Relaxed structures from a DFT study of interstitial Zn near the interface of amorphous HfO2 on amorphous InGaZn4O7

They can include metastable forms and reference structures, such as a clean host or a free molecule. Learned potentials proposed many of the starting structures, and made any amorphous part.

A periodic cell (Ga11Hf40In11O157Zn45, charge +2), relaxed in HSE06:
264
Lattice="11 0 0 0 11 0 0 0 26.5684" pbc="T T T"
O 4.382 8.546 0.034
O 2.922 6.364 0.607
O 10.908 7.086 0.58
In 1.474 2.533 0.86
O 9.68 9.485 0.928
O 6.71 8.956 0.962
O 1.879 9.969 1.142
Zn 0.079 10.804 1.13
Zn 7.315 7.109 1.161
O 6.148 5.552 1.342
O 1.152 4.468 1.427
Zn 2.858 8.328 1.365
Zn 5.882 1.775 1.474
O 5.155 10.958 1.526
In 7.934 10.485 1.622
O 10.845 1.577 2.045
Zn 4.391 6.004 1.985
Zn 3.293 0.051 2.089
Zn 10.139 7.883 2.224
O 7.795 1.418 2.313
O 2.61 1.847 2.452
O 5.383 3.235 2.608
Zn 5.481 9.14 2.573
O 8.875 4.114 2.702
Zn 6.902 4.369 2.73
Ga 9.275 2.354 2.796
O 8.398 7.237 2.818
O 4.143 7.803 2.826
Zn 1.432 5.169 3.166
O 3.41 5.414 3.597
O 7.008 9.943 3.604
Zn 0.962 1.851 3.732
In 3.714 3.209 3.739
O 0.093 6.509 3.664
O 10.254 9.18 3.921
O 3.944 10.567 3.958
In 9.023 5.695 4.146
Zn 5.736 0.241 4.394
O 1.705 3.536 4.401
O 9.944 1.878 4.522
Zn 8.197 8.687 4.474
O 7.078 4.876 4.639
Ga 3.559 7.03 4.615
O 2.159 8.365 4.574
Zn 10.13 10.944 4.746
Ga 0.381 7.953 4.784
O 4.989 2.08 5.043
O 1.27 0.313 5.093
Ga 2.726 10.035 5.165
Zn 6.347 3.367 5.51
O 5.039 7.411 5.641
O 8.266 7.189 5.688
Zn 1.045 4.693 5.892
O 10.045 4.964 5.866
Zn 9.563 3.069 6.116
Zn 6.5 6.16 6.072
O 8.879 10.4 6.114
O 2.392 6.104 6.238
O 5.996 10.86 6.377
O 0.077 7.935 6.585
Ga 1.185 1.354 6.651
O 7.761 2.424 6.739
Zn 5.355 8.983 6.733
Zn 4.671 1.317 6.782
Ga 7.674 0.512 6.937
O 0.479 3.005 6.914
O 5.362 4.542 6.9
O 3.294 9.512 6.874
In 9.459 6.568 7.327
O 2.851 1.135 7.401
Zn 10.18 9.572 7.369
Zn 3.701 5.312 7.488
Zn 1.983 7.676 7.551
O 0.108 0.303 7.71
O 7.652 5.521 8.007
O 6.344 8.345 8.339
In 6.592 3.677 8.427
O 5.248 2.049 8.501
Ga 2.671 10.476 8.467
O 7.698 0.269 8.746
Zn 0.644 3.905 8.71
O 10.703 5.602 8.726
O 3.489 6.915 8.842
O 9.391 8.402 8.757
O 1.468 9.11 8.841
O 2.614 4.17 8.898
Zn 3.332 2.38 9.203
Ga 0.26 0.936 9.441
Zn 4.641 8.373 9.439
Zn 5.766 0.558 9.603
In 6.752 6.476 9.601
O 4.209 10.272 9.588
O 2.062 0.803 9.828
O 10.672 2.603 9.782
In 7.705 9.357 9.795
O 5.363 4.926 10.046
In 10.932 8.963 10.275
Zn 8.281 1.378 10.42
O 7.379 3.142 10.409
In 3.322 5.537 10.441
Ga 10.281 5.953 10.448
O 10.132 10.899 10.398
O 6.077 8.015 10.837
O 8.437 6.143 10.88
O 4.102 2.117 11.033
O 6.929 0.008 11.09
O 0.506 7.162 11.084
Zn 5.589 3.382 11.369
In 3.368 0.014 11.511
O 8.935 8.888 11.491
Zn 8.436 4.292 11.629
Zn 10.76 2.656 11.732
O 10.432 4.584 11.692
O 1.627 9.838 11.901
O 2.33 4.642 12.074
O 3.725 6.946 12.062
Zn 2.063 7.981 12.142
Zn 9.398 10.639 12.237
O 9.092 1.625 12.306
Zn 2.773 2.712 12.359
Zn 8.326 7.392 12.535
Ga 5.192 7.973 12.533
O 4.738 9.761 12.58
O 1.05 1.894 12.902
Zn 6.391 10.822 12.93
Zn 0.584 5.46 13.036
O 5.182 4.038 13.199
O 3.77 0.976 13.443
O 6.562 7.076 13.418
O 8.203 4.139 13.567
Zn 3.509 5.132 13.62
Zn 1.054 10.895 13.562
O 6.562 1.637 13.807
O 1.397 7.129 13.757
Ga 8.28 2.311 13.863
O 9.532 6.678 13.925
O 10.202 10.001 13.885
Zn 6.524 5.138 13.982
Zn 10.747 8.138 14.264
O 7.173 9.655 14.318
O 2.977 3.23 14.387
O 10.926 4.282 14.592
Zn 4.113 10.286 14.56
Hf 4.824 2.266 14.668
O 4.547 8.222 14.724
O 2.225 9.73 14.785
Hf 1.148 2.725 14.913
O 9.274 1.556 15.215
O 0.987 0.852 15.411
Hf 9.289 5.25 15.357
Hf 2.619 7.722 15.362
Hf 8.752 10.414 15.376
O 3.126 5.777 15.454
Hf 6.53 7.898 15.505
O 7.302 5.96 15.629
O 4.763 0.709 16.022
O 5.109 3.773 16.099
O 0.65 8.098 16.099
O 8.495 8.441 16.135
O 8.114 3.778 16.23
O 7.537 0.474 16.635
Hf 1.314 10.269 16.625
O 1.773 3.419 16.746
O 10.254 10.133 16.69
O 5.402 6.581 17.019
O 5.898 9.124 17.024
Hf 3.446 4.638 17.132
O 9.849 6.115 17.131
O 2.948 8.782 17.103
Hf 8.694 2.113 17.274
Hf 6.614 4.763 17.405
Hf 10.081 8.133 17.406
Hf 5.808 0.098 17.66
O 10.189 3.589 17.818
O 1.81 0.863 17.854
Hf 4.495 7.957 18.153
O 7.292 2.954 18.442
O 2.993 6.246 18.354
O 10.104 1.138 18.471
Hf 0.846 2.632 18.464
O 4.956 4.341 18.558
O 0.551 9.306 18.593
O 7.737 5.888 18.81
O 2.536 3.753 19.038
O 8.832 8.656 18.988
O 4.691 9.894 18.959
O 7.435 0.393 19.114
O 4.995 1.473 19.174
Hf 9.641 5.142 19.167
Zn 1.149 0.065 19.402
O 0.294 6.773 19.473
Hf 9.182 10.655 19.674
O 5.627 7.447 19.84
Hf 1.939 5.561 20.041
Hf 4.256 3.166 20.07
O 0.304 4.213 20.109
Hf 7.676 7.578 20.269
O 0.858 1.738 20.447
O 8.858 3.633 20.4
Hf 0.999 8.514 20.408
Hf 7.311 2.096 20.492
O 2.407 10.234 20.642
Hf 4.417 10.962 20.592
O 2.72 7.479 20.75
O 9.067 1.172 21.007
O 9.084 6.354 20.97
O 10.869 10.218 20.979
O 5.915 3.494 21.113
O 3.428 1.6 21.328
O 3.415 4.776 21.276
O 8.331 9.534 21.323
O 6.198 0.513 21.43
Hf 10.332 2.755 21.482
Hf 4.703 7.397 21.699
O 4.753 9.44 21.909
Hf 1.715 0.643 22.097
O 6.753 7.935 22.15
O 10.988 8.003 22.161
O 1.232 5.817 22.302
O 5.683 5.887 22.617
O 7.58 2.479 22.717
Hf 6.648 9.994 22.674
O 1.424 2.969 22.79
Hf 9.982 6.116 22.777
Hf 9.94 9.878 22.869
O 10.846 0.997 22.953
O 10.156 4.085 22.977
Hf 6.371 4.061 23.081
Hf 2.647 4.442 23.126
O 1.685 9.709 23.159
O 3.612 7.396 23.415
Hf 1.595 7.638 23.492
O 4.445 3.456 23.64
O 8.134 5.441 23.572
O 8.286 10.789 23.623
O 8.954 8.036 23.7
O 2.321 0.956 24.003
Hf 7.056 7.093 24.149
O 5.685 0.62 24.278
O 6.152 8.93 24.485
Hf 7.658 1.452 24.633
Hf 0.453 2.3 24.58
O 10.973 6.712 24.585
O 2.381 5.673 24.732
Zn 9.077 4.043 24.818
O 10.73 9.682 24.797
Hf 4.051 1.86 24.937
O 9.488 2.061 25.038
O 7.101 3.495 25.033
O 5.596 6.039 25.236
Hf 1.852 10.326 25.249
O 2.06 8.281 25.361
O 2.317 2.982 25.525
Hf 3.888 7.042 25.467
O 10.934 4.092 25.599
Hf 9.842 8.111 25.717
O 3.687 0.01 25.844
O 8.133 7.11 25.94
O 0.774 0.893 26.124
Hf 5.568 10.146 26.092
O 7.27 0.359 26.332
Hf 1.03 5.626 26.343
Zn 5.903 4.366 26.353
O 5.008 2.618 26.467

A periodic cell (Ga11Hf40In11O157Zn45, charge +1, net moment 1 μB), relaxed in HSE06:
264
Lattice="11 0 0 0 11 0 0 0 26.5684" pbc="T T T"
O 4.308 8.583 0.184
O 10.944 7.049 0.559
O 2.901 6.457 0.664
In 1.433 2.451 0.842
O 9.693 9.418 0.887
O 6.694 8.863 0.98
Zn 0.122 10.751 0.984
Zn 7.335 7.041 1.144
O 6.127 5.527 1.326
Zn 5.874 1.706 1.492
O 1.291 4.418 1.462
Zn 2.797 8.334 1.516
O 1.807 9.935 1.479
O 5.112 10.934 1.51
In 7.959 10.368 1.644
O 10.82 1.529 1.969
Zn 4.388 5.996 1.993
Zn 3.268 0.02 2.168
O 7.795 1.359 2.233
Zn 10.182 7.865 2.209
O 5.289 3.23 2.433
O 2.586 1.821 2.469
O 8.843 4.06 2.642
Zn 5.478 9.085 2.569
Ga 9.265 2.303 2.743
Zn 6.857 4.304 2.685
O 8.433 7.198 2.781
O 4.161 7.757 2.899
Zn 1.452 5.125 3.212
O 3.433 5.364 3.613
O 0.104 6.47 3.644
O 7.019 9.902 3.596
Zn 0.95 1.811 3.701
In 3.708 3.176 3.716
O 10.24 9.126 3.917
O 3.973 10.532 4.003
In 9.021 5.645 4.099
Zn 5.762 0.203 4.396
O 1.699 3.487 4.425
O 9.945 1.841 4.468
Zn 8.218 8.645 4.463
O 7.059 4.847 4.574
Ga 3.565 6.982 4.644
O 2.158 8.325 4.578
Zn 10.152 10.904 4.713
Ga 0.383 7.909 4.775
O 5.032 2.066 4.981
O 1.255 0.272 5.084
Ga 2.714 9.996 5.164
Zn 6.377 3.348 5.504
O 8.272 7.14 5.657
O 5.039 7.369 5.676
O 10.049 4.929 5.829
Zn 1.052 4.654 5.901
Zn 6.512 6.129 6.045
Zn 9.578 3.032 6.08
O 8.892 10.375 6.085
O 2.397 6.076 6.227
O 6.003 10.848 6.378
Ga 1.189 1.328 6.634
O 0.085 7.904 6.581
Zn 4.677 1.328 6.74
O 7.779 2.4 6.708
Zn 5.358 8.969 6.71
Ga 7.693 0.494 6.906
O 0.461 2.969 6.925
O 5.375 4.511 6.875
O 3.28 9.463 6.875
In 9.473 6.527 7.298
Zn 10.188 9.553 7.339
O 2.863 1.105 7.363
Zn 3.718 5.292 7.47
Zn 1.999 7.664 7.539
O 0.121 0.278 7.713
O 7.672 5.494 7.976
O 6.359 8.333 8.313
In 6.609 3.655 8.403
O 5.245 2.035 8.485
Ga 2.682 10.453 8.452
O 7.732 0.268 8.721
Zn 0.654 3.88 8.71
O 10.7 5.57 8.732
O 9.389 8.386 8.729
O 3.489 6.895 8.834
O 2.62 4.154 8.873
O 1.488 9.08 8.866
Zn 3.338 2.366 9.183
Ga 0.285 0.922 9.439
Zn 4.648 8.357 9.387
Zn 5.801 0.524 9.534
In 6.758 6.457 9.556
O 4.237 10.26 9.557
O 2.09 0.785 9.804
In 7.706 9.348 9.757
O 10.756 2.592 9.862
O 5.361 4.921 10.013
In 10.898 8.92 10.228
Zn 8.295 1.399 10.386
O 7.387 3.149 10.407
In 3.32 5.502 10.419
O 10.167 10.879 10.396
Ga 10.28 5.915 10.453
O 6.093 8.008 10.805
O 8.433 6.136 10.872
O 4.053 2.154 11.044
O 6.952 0.024 11.066
O 0.505 7.14 11.093
Zn 5.583 3.382 11.33
In 3.418 0.047 11.472
O 8.924 8.892 11.468
Zn 8.427 4.294 11.634
O 10.427 4.581 11.746
Zn 10.824 2.656 11.812
O 1.702 9.873 11.927
O 2.3 4.647 12.092
O 3.736 6.929 12.074
Zn 2.096 8.004 12.056
Zn 9.367 10.656 12.187
O 9.116 1.665 12.273
Zn 2.79 2.72 12.458
Zn 8.265 7.405 12.486
Ga 5.196 8.008 12.457
O 4.739 9.783 12.548
Zn 6.371 10.859 12.894
Zn 0.627 5.57 12.998
O 1.034 1.872 13.143
O 5.173 4.074 13.136
O 3.814 1.03 13.444
O 6.499 7.112 13.434
Zn 1.075 10.882 13.518
O 8.201 4.194 13.604
Zn 3.545 5.236 13.556
O 1.406 7.301 13.733
O 6.585 1.678 13.763
Ga 8.295 2.349 13.809
O 9.544 6.783 13.845
O 10.22 10.11 13.846
Zn 6.458 5.139 14.056
Zn 10.741 8.246 14.241
O 7.163 9.707 14.288
O 3.024 3.287 14.448
O 0.006 4.42 14.64
Zn 4.101 10.419 14.622
Hf 4.88 2.333 14.668
O 4.509 8.434 14.797
Hf 1.179 2.872 15.04
O 2.138 10.103 15.001
O 9.294 1.624 15.16
Hf 9.293 5.363 15.253
Hf 8.749 10.493 15.325
O 3.168 5.974 15.359
Hf 2.591 7.909 15.35
Hf 6.533 7.98 15.472
O 7.319 6.031 15.629
O 5.279 3.925 15.939
O 4.823 0.812 16.049
O 0.669 8.176 16.082
O 8.492 8.515 16.067
O 0.791 1.394 16.273
O 8.315 3.891 16.326
O 7.558 0.584 16.583
O 10.259 10.212 16.599
O 1.936 3.639 16.811
Hf 1.348 10.427 16.945
Hf 3.559 4.867 17.033
O 9.94 6.215 17.002
O 5.349 6.551 17.021
O 5.919 9.126 17.034
Hf 8.795 2.134 17.228
O 2.91 8.834 17.186
Hf 10.104 8.266 17.332
Hf 6.69 4.796 17.392
Hf 5.867 0.086 17.673
O 2.21 0.694 18.214
Hf 4.48 7.963 18.184
Hf 1.094 2.299 18.292
O 10.224 3.639 18.326
O 10.137 1.139 18.398
O 4.954 4.237 18.432
O 3.045 6.289 18.36
O 7.412 2.933 18.472
O 0.339 9.503 18.639
O 7.795 5.91 18.675
O 8.818 8.667 18.906
O 7.5 0.245 19.03
Hf 9.783 5.552 18.977
O 4.744 9.892 18.979
O 5.164 1.484 19.221
O 2.333 3.8 19.241
O 0.36 6.951 19.253
Hf 9.369 10.606 19.59
O 5.655 7.45 19.838
Hf 4.163 3.222 20.022
Hf 1.917 5.658 20.114
Hf 7.101 1.933 20.293
Zn 10.092 2.96 20.27
Hf 7.684 7.731 20.311
O 0.741 1.969 20.353
Hf 1.051 8.757 20.388
O 10.96 4.791 20.563
O 2.406 10.271 20.601
Hf 4.369 10.938 20.589
O 2.744 7.589 20.653
O 9.018 6.388 20.821
O 8.986 1.2 20.862
O 3.367 1.648 21.141
O 5.861 3.412 21.052
O 3.627 5.012 21.127
O 10.855 10.335 21.061
O 8.37 9.496 21.266
O 6.19 0.429 21.424
O 8.401 3.494 21.351
Hf 1.546 0.75 21.688
Hf 4.704 7.434 21.677
O 10.894 7.874 22.037
O 4.734 9.444 21.96
O 6.731 7.944 22.179
Hf 10.228 5.667 22.339
O 1.414 5.851 22.278
O 5.64 5.842 22.68
Hf 9.175 2.014 22.765
Hf 6.737 4.152 22.768
Hf 6.685 10.021 22.801
Hf 9.979 9.746 22.922
O 1.465 9.62 22.972
O 10.975 1.014 23.073
O 7.205 2.21 23.116
O 2.004 3.345 23.105
O 10.349 3.733 23.191
Hf 3.265 4.809 23.156
O 8.306 5.567 23.274
O 3.515 7.151 23.32
O 8.43 0.028 23.388
Hf 1.465 7.585 23.447
O 2.447 0.937 23.668
O 4.756 3.48 23.665
O 8.726 8.389 23.891
Hf 7.087 7.041 24.151
O 5.739 0.423 24.296
Hf 0.776 2.515 24.415
O 10.912 6.646 24.484
O 6.002 8.804 24.517
Hf 4.05 1.822 24.723
O 10.784 9.602 24.825
O 9.284 2.078 24.874
O 2.461 5.632 24.881
Hf 1.817 10.403 24.917
O 7.356 3.88 25.04
Hf 7.288 1.68 25.09
Zn 9.26 4.14 25.056
O 2.159 8.398 25.202
O 5.533 6.139 25.265
Hf 3.85 7.165 25.493
O 2.575 2.798 25.686
Hf 9.821 8.043 25.695
O 3.63 10.992 25.709
O 0.083 3.96 25.753
O 8.181 6.899 25.919
O 0.807 0.891 25.957
O 5.552 2.389 26.147
Hf 5.498 10.084 26.117
O 7.311 0.13 26.348
Zn 5.973 4.463 26.253
Hf 1.115 5.606 26.432

A periodic cell (Ga11Hf40In11O157Zn44), relaxed in r2SCAN:
263
Lattice="11 0 0 0 11 0 0 0 26.5684" pbc="T T T"
O 4.357 8.606 0.227
O 10.992 7.109 0.646
O 2.941 6.495 0.672
In 1.438 2.495 0.848
O 9.73 9.462 0.917
O 6.757 8.877 0.965
Zn 0.172 10.766 0.991
Zn 7.364 7.043 1.142
O 6.162 5.519 1.317
Zn 5.914 1.739 1.437
O 1.301 4.462 1.481
Zn 2.815 8.348 1.504
O 5.167 10.952 1.532
O 1.827 9.946 1.57
In 7.985 10.414 1.639
O 10.832 1.547 2.003
Zn 4.415 6.004 1.967
Zn 3.318 0.038 2.153
Zn 10.195 7.911 2.24
O 7.797 1.391 2.283
O 5.314 3.231 2.442
O 2.603 1.83 2.479
Zn 5.516 9.084 2.522
O 8.858 4.08 2.681
Zn 6.875 4.312 2.691
Ga 9.282 2.321 2.778
O 8.44 7.23 2.806
O 4.212 7.764 2.915
Zn 1.469 5.15 3.227
O 3.454 5.382 3.618
O 7.035 9.916 3.603
Zn 0.973 1.812 3.703
In 3.722 3.189 3.716
O 0.115 6.468 3.698
O 10.251 9.142 3.949
O 3.986 10.569 4.013
In 9.026 5.673 4.125
Zn 5.784 0.216 4.373
O 1.707 3.494 4.449
O 9.953 1.851 4.513
Zn 8.212 8.671 4.488
O 7.05 4.872 4.597
Ga 3.602 7.008 4.632
O 2.181 8.337 4.588
Zn 10.153 10.916 4.74
Ga 0.404 7.926 4.798
O 5.05 2.065 4.991
O 1.263 0.284 5.091
Ga 2.731 10.017 5.165
Zn 6.378 3.358 5.498
O 8.261 7.17 5.685
O 5.035 7.369 5.735
Zn 1.04 4.685 5.907
O 10.033 4.944 5.87
Zn 9.57 3.049 6.11
Zn 6.516 6.138 6.093
O 8.891 10.373 6.114
O 2.381 6.091 6.251
O 6.006 10.849 6.375
Ga 1.188 1.361 6.628
O 0.091 7.927 6.602
Zn 4.68 1.315 6.741
O 7.773 2.416 6.723
Zn 5.357 8.986 6.742
Ga 7.689 0.498 6.931
O 0.464 3.002 6.93
O 5.351 4.506 6.875
O 3.293 9.496 6.885
In 9.461 6.573 7.334
O 2.862 1.145 7.375
Zn 10.211 9.571 7.389
Zn 3.713 5.314 7.475
Zn 1.993 7.678 7.557
O 0.093 0.323 7.695
O 7.629 5.53 7.978
O 6.352 8.361 8.342
In 6.582 3.671 8.424
O 5.237 2.032 8.478
Ga 2.669 10.481 8.457
O 7.705 0.289 8.744
Zn 0.65 3.907 8.717
O 10.702 5.594 8.731
O 3.494 6.926 8.832
O 9.403 8.4 8.764
O 1.451 9.121 8.83
O 2.612 4.175 8.874
Zn 3.325 2.385 9.186
Ga 0.238 0.959 9.43
Zn 4.64 8.384 9.45
Zn 5.753 0.569 9.614
In 6.74 6.49 9.601
O 4.2 10.279 9.582
O 2.045 0.81 9.808
O 10.669 2.628 9.806
In 7.714 9.37 9.8
O 5.351 4.922 10.015
In 10.957 8.978 10.325
Zn 8.284 1.383 10.424
O 7.374 3.145 10.404
In 3.298 5.543 10.44
O 10.104 10.918 10.38
Ga 10.288 5.953 10.461
O 8.435 6.154 10.871
O 6.063 8.033 10.852
O 4.08 2.136 11.013
O 6.912 0.024 11.088
O 0.55 7.138 11.078
Zn 5.579 3.383 11.356
In 3.329 0.025 11.512
O 8.952 8.908 11.5
Zn 8.423 4.298 11.628
O 10.421 4.587 11.713
Zn 10.779 2.664 11.768
O 1.585 9.83 11.904
O 2.298 4.631 12.066
O 3.719 6.938 12.071
Zn 2.078 7.997 12.178
Zn 9.42 10.671 12.246
O 9.087 1.644 12.299
Zn 2.754 2.701 12.392
Zn 8.303 7.427 12.533
Ga 5.172 7.99 12.574
O 4.718 9.782 12.566
O 1.034 1.858 12.946
Zn 6.383 10.833 12.934
Zn 0.591 5.491 13.043
O 5.142 4.053 13.144
O 3.741 0.994 13.423
O 6.559 7.068 13.403
O 8.177 4.152 13.556
Zn 3.485 5.157 13.607
Zn 1.064 10.906 13.68
O 6.558 1.665 13.777
O 1.401 7.158 13.781
Ga 8.289 2.319 13.879
O 9.555 6.718 13.864
O 10.218 10.022 13.874
Zn 6.464 5.13 13.977
Zn 10.76 8.171 14.319
O 7.182 9.65 14.269
O 2.951 3.245 14.396
O 10.925 4.304 14.579
Zn 4.104 10.312 14.575
Hf 4.815 2.277 14.665
O 4.552 8.249 14.704
O 2.233 9.765 14.844
Hf 1.131 2.737 14.994
O 9.358 1.601 15.197
Hf 9.274 5.28 15.273
O 3.134 5.812 15.414
Hf 2.608 7.778 15.42
Hf 8.757 10.41 15.361
O 1.033 0.878 15.547
Hf 6.536 7.903 15.514
O 7.283 5.952 15.585
O 4.754 0.723 16.008
O 5.119 3.81 15.998
O 0.681 8.073 16.138
O 8.491 8.444 16.105
O 8.175 3.799 16.238
O 7.506 0.561 16.496
O 10.272 10.119 16.622
O 1.776 3.398 16.791
Hf 1.358 10.37 16.872
O 9.906 6.144 16.997
O 5.422 6.619 17.016
O 5.886 9.14 16.999
Hf 3.382 4.646 17.078
O 2.94 8.842 17.183
Hf 8.713 2.116 17.269
Hf 6.614 4.786 17.366
Hf 10.14 8.18 17.435
Hf 5.846 0.084 17.64
O 1.921 0.816 18.075
O 10.184 3.597 18.081
Hf 4.478 7.941 18.2
O 10.132 1.104 18.327
O 2.998 6.267 18.256
O 4.897 4.271 18.448
O 7.357 3.003 18.484
Hf 0.831 2.378 18.63
O 7.769 5.852 18.632
O 0.335 9.513 18.671
O 7.528 0.357 18.943
Hf 9.736 5.378 18.944
O 8.758 8.735 18.905
O 4.756 9.89 18.978
O 5.129 1.495 19.193
O 2.346 3.851 19.16
O 0.28 6.977 19.159
Hf 9.37 10.646 19.591
O 5.676 7.442 19.837
Hf 4.156 3.225 20.033
Hf 1.913 5.704 20.048
Hf 7.131 1.999 20.297
Hf 7.699 7.747 20.313
Hf 1.048 8.784 20.394
O 0.679 1.998 20.543
O 0.042 4.801 20.451
O 2.401 10.298 20.539
O 2.777 7.615 20.551
Hf 4.375 10.954 20.576
O 9.013 6.382 20.761
O 8.926 1.179 20.858
O 5.83 3.424 21.061
O 3.6 5.031 21.114
O 10.849 10.348 21.085
O 3.367 1.659 21.153
O 8.372 9.516 21.3
O 6.207 0.431 21.38
O 8.361 3.654 21.374
Hf 1.56 0.736 21.726
Hf 4.715 7.448 21.673
O 4.726 9.461 21.956
O 10.873 7.889 22.076
Hf 10.276 5.61 22.179
O 6.739 7.968 22.191
O 1.406 5.9 22.267
Hf 9.284 2.152 22.566
Hf 6.807 4.182 22.737
O 5.66 5.86 22.672
Hf 6.685 10.054 22.78
Hf 9.953 9.811 22.945
O 7.287 2.215 23.011
O 1.528 9.632 22.96
O 10.983 1.002 23.101
O 2.02 3.379 23.154
O 10.435 3.797 23.156
Hf 3.286 4.829 23.152
O 8.378 5.623 23.292
O 3.507 7.181 23.298
O 8.41 0.064 23.451
Hf 1.445 7.605 23.478
O 2.478 0.966 23.689
O 4.772 3.493 23.665
O 8.718 8.439 23.959
Hf 7.127 7.055 24.151
O 5.759 0.432 24.265
Hf 0.759 2.525 24.43
O 5.948 8.784 24.534
O 10.992 6.692 24.646
Hf 4.088 1.867 24.735
O 9.387 2.15 24.779
O 10.827 9.605 24.827
O 2.516 5.666 24.898
Hf 1.851 10.428 24.91
Hf 7.421 1.661 24.97
O 7.392 3.869 24.964
Zn 9.297 4.241 24.956
O 2.222 8.445 25.219
O 5.575 6.14 25.277
Hf 3.912 7.214 25.471
O 3.661 0.011 25.742
O 2.605 2.814 25.715
Hf 9.845 8.068 25.735
O 0.103 4.003 25.763
O 8.224 6.875 25.941
O 0.825 0.897 25.993
O 5.624 2.4 26.126
Hf 5.53 10.115 26.093
Zn 6.022 4.448 26.211
O 7.348 0.17 26.331
Hf 1.134 5.666 26.424
